[DFT-r2SCAN] ScFe4Al [F-43m], (100) surface, ending in half a plane of Fe over Sc: WF = 3.7 eV
[DFT-r2SCAN] Hf6Rh7Al16 [Fm-3m], (110) surface, ending in 2 Al over 2 Hf: WF = 4.3 eV
[DFT-r2SCAN] Nb2Ru3Ge2 [R3m], (01-15) surface, ending in Ge over Ru and Nb: WF = 4.5 eV
[r2SCAN+rVV10] As4HgIn4Se (0001) [R3m], a half layer of Hg termination above Se: WF = 5.5 eV
[DFT-r2SCAN] CGaNbTi (10-11) [P-6m2], Nb termination above C: WF = 3.5 eV
[DFT-r2SCAN] CoLaZn2 (001) [Cmcm], Zn termination above LaCo: WF = 3.9 eV
[DFT-r2SCAN] antiperovskite OSnYb3 (100), Yb2O termination above YbSn: WF = 3.2 eV
[DFT-r2SCAN] BiCu3Se4 (110) [I-42m], a half layer of Se termination above BiCuSe2: WF = 4.9 eV
[DFT-r2SCAN] Heusler InLuPd2 (100) [Fm-3m], 2 Pd termination above LuIn: WF = 4.5 eV
[DFT-r2SCAN] Co4Ni [I4/m], (110) surface, ending in half a plane of Ni over Co: WF = 4.4 eV
[DFT-r2SCAN] Ti6Co7Al16 [Fm-3m], (100) surface, ending in 4 Al over Ti: WF = 4.2 eV
[DFT-r2SCAN] cubic inverse Heusler GaMn2Rh (111), Mn termination above Rh: WF = 3.4 eV
[DFT-r2SCAN] Al16Pd7Zr6 (100) [Fm-3m], a half layer of Pd termination above Zr: WF = 4.4 eV
[DFT-r2SCAN] SbSc3Se2 (131) [C2/c], SbSc3Se2 termination above SbSc3Se2: WF = 3.4 eV
[DFT-r2SCAN] Co12P7 [P-6], (0001) surface, ending in Co6P3 over Co6P4: WF = 4.8 eV
[DFT-r2SCAN] Ni4Si4U3 (011) [Immm], a half layer of U termination above Ni and Si: WF = 3.4 eV